Within r²SCAN+U, Pd2NiO3 in Cm is found to have a V/N of 11.5 A^3/atom.
Al8CuFe4 in I4/mmm (spin polarisation off) was studied in r2SCAN, where its V/N equals 12.3 A^3/atom.